Within r2SCAN+rVV10, non-crystalline 42.6Ta2O5·21.3Sc2O3·27.9HfO2·8.2SiO2 (remark: a learned potential made the glass; this method failed its lab check; its conductivities tend to be low) is found to have a harmonic (Allen-Feldman) thermal conductivity at 600 K of 0.936 W/m·K. Within r2SCAN+rVV10, non-crystalline 77ZrO2·23TiO2 (remark: a learned potential made the glass; this method failed its lab check; its conductivities tend to be low) is found to have a harmonic (Allen-Feldman) thermal conductivity at 100 K of 0.506 W/m·K, a harmonic (Allen-Feldman) thermal conductivity at 150 K of 0.737 W/m·K, a harmonic (Allen-Feldman) thermal conductivity at 200 K of 0.903 W/m·K, a harmonic (Allen-Feldman) thermal conductivity at 250 K of 1.02 W/m·K, a harmonic (Allen-Feldman) thermal conductivity at 400 K of 1.20 W/m·K and a harmonic (Allen-Feldman) thermal conductivity at 500 K of 1.26 W/m·K. Within r2SCAN+rVV10, non-crystalline Ge30Se20S50 (remark: a learned potential made the glass; this method failed its lab check; its conductivities tend to be low) is found to have a harmonic (Allen-Feldman) thermal conductivity at 600 K of 0.184 W/m·K. amorphous Ge27Se26Te26S21 was studied in r2SCAN+rVV10 (remark: a learned potential made the glass; this method failed its lab check; its conductivities tend to be low), where its harmonic (Allen-Feldman) thermal conductivity at 100 K equals 0.117 W/m·K, its harmonic (Allen-Feldman) thermal conductivity at 150 K equals 0.124 W/m·K, its harmonic (Allen-Feldman) thermal conductivity at 200 K equals 0.127 W/m·K, its harmonic (Allen-Feldman) thermal conductivity at 250 K equals 0.128 W/m·K, its harmonic (Allen-Feldman) thermal conductivity at 400 K equals 0.130 W/m·K and its harmonic (Allen-Feldman) thermal conductivity at 500 K equals 0.131 W/m·K. Within r2SCAN+rVV10, non-crystalline Ga23Te7Se70 (remark: a learned potential made the glass; this method failed its lab check; its conductivities tend to be low) is found to have a harmonic (Allen-Feldman) thermal conductivity at 100 K of 0.140 W/m·K, a harmonic (Allen-Feldman) thermal conductivity at 150 K of 0.149 W/m·K, a harmonic (Allen-Feldman) thermal conductivity at 200 K of 0.152 W/m·K, a harmonic (Allen-Feldman) thermal conductivity at 250 K of 0.154 W/m·K, a harmonic (Allen-Feldman) thermal conductivity at 400 K of 0.156 W/m·K and a harmonic (Allen-Feldman) thermal conductivity at 500 K of 0.157 W/m·K. Within r2SCAN+rVV10, non-crystalline Si0.6Al0.4O1.668N0.088 (remark: a learned potential made the glass; this method failed its lab check; its conductivities tend to be low) is found to have a harmonic (Allen-Feldman) thermal conductivity at 600 K of 1.21 W/m·K. amorphous Hf67Y33 oxynitride with 28% N was studied in r2SCAN+rVV10 (remark: a learned potential made the glass; this method failed its lab check; its conductivities tend to be low), where its harmonic (Allen-Feldman) thermal conductivity at 600 K equals 0.923 W/m·K. Within r2SCAN+rVV10, amorphous Hf37La31Al25Ta7 oxide (remark: a learned potential made the glass; this method failed its lab check; its conductivities tend to be low) is found to have a harmonic (Allen-Feldman) thermal conductivity at 600 K of 0.873 W/m·K. non-crystalline Ge8Sb19Te18S55 was studied in r2SCAN+rVV10 (remark: a learned potential made the glass; this method failed its lab check; its conductivities tend to be low), where its harmonic (Allen-Feldman) thermal conductivity at 100 K equals 0.143 W/m·K, its harmonic (Allen-Feldman) thermal conductivity at 150 K equals 0.154 W/m·K, its harmonic (Allen-Feldman) thermal conductivity at 200 K equals 0.160 W/m·K, its harmonic (Allen-Feldman) thermal conductivity at 250 K equals 0.163 W/m·K, its harmonic (Allen-Feldman) thermal conductivity at 400 K equals 0.167 W/m·K and its harmonic (Allen-Feldman) thermal conductivity at 500 K equals 0.168 W/m·K. Within r2SCAN+rVV10, non-crystalline Si73H27 (2.288 g/cm3) (remark: a learned potential made the glass; this method failed its lab check; its conductivities tend to be low) is found to have a harmonic (Allen-Feldman) thermal conductivity at 100 K of 0.375 W/m·K, a harmonic (Allen-Feldman) thermal conductivity at 150 K of 0.479 W/m·K, a harmonic (Allen-Feldman) thermal conductivity at 200 K of 0.542 W/m·K, a harmonic (Allen-Feldman) thermal conductivity at 250 K of 0.582 W/m·K, a harmonic (Allen-Feldman) thermal conductivity at 400 K of 0.637 W/m·K and a harmonic (Allen-Feldman) thermal conductivity at 500 K of 0.652 W/m·K. non-crystalline 42.9Nb2O5·27.1TiO2·18.6HfO2·11.4ZrO2 was studied in r2SCAN+rVV10 (remark: a learned potential made the glass; this method failed its lab check; its conductivities tend to be low), where its harmonic (Allen-Feldman) thermal conductivity at 100 K equals 0.410 W/m·K, its harmonic (Allen-Feldman) thermal conductivity at 150 K equals 0.575 W/m·K, its harmonic (Allen-Feldman) thermal conductivity at 200 K equals 0.695 W/m·K, its harmonic (Allen-Feldman) thermal conductivity at 250 K equals 0.782 W/m·K, its harmonic (Allen-Feldman) thermal conductivity at 400 K equals 0.930 W/m·K and its harmonic (Allen-Feldman) thermal conductivity at 500 K equals 0.978 W/m·K. non-crystalline Si76N24 (2.615 g/cm3) was studied in r2SCAN+rVV10 (remark: a learned potential made the glass; this method failed its lab check; its conductivities tend to be low), where its harmonic (Allen-Feldman) thermal conductivity at 600 K equals 0.912 W/m·K. non-crystalline 48.4ZrO2·31.6ZnO·14.7HfO2·5.3Ta2O5 was studied in r2SCAN+rVV10 (remark: a learned potential made the glass; this method failed its lab check; its conductivities tend to be low), where its harmonic (Allen-Feldman) thermal conductivity at 600 K equals 1.06 W/m·K. Within r2SCAN+rVV10, non-crystalline Si25Sb15Se60 (remark: a learned potential made the glass; this method failed its lab check; its conductivities tend to be low) is found to have a harmonic (Allen-Feldman) thermal conductivity at 100 K of 0.116 W/m·K, a harmonic (Allen-Feldman) thermal conductivity at 150 K of 0.125 W/m·K, a harmonic (Allen-Feldman) thermal conductivity at 200 K of 0.131 W/m·K, a harmonic (Allen-Feldman) thermal conductivity at 250 K of 0.134 W/m·K, a harmonic (Allen-Feldman) thermal conductivity at 400 K of 0.139 W/m·K and a harmonic (Allen-Feldman) thermal conductivity at 500 K of 0.140 W/m·K. Within r2SCAN+rVV10, amorphous Sb23Sn9Te68 (remark: a learned potential made the glass; this method failed its lab check; its conductivities tend to be low) is found to have a harmonic (Allen-Feldman) thermal conductivity at 600 K of 0.168 W/m·K. non-crystalline 64.6ZrO2·32.8HfO2·2.6La2O3 was studied in r2SCAN+rVV10 (remark: a learned potential made the glass; this method failed its lab check; its conductivities tend to be low), where its harmonic (Allen-Feldman) thermal conductivity at 600 K equals 1.08 W/m·K.